First-principles data

Compound  Symmetry  Functional  Atomic volume [Å3/atom]
orthorhombic MoGeSi  Pmn2_1, orthorhombic  PET-OMat-S (machine-learned potential)  15
tetragonal MgLi2In  I4/mmm, tetragonal  GGA-PBEsol  18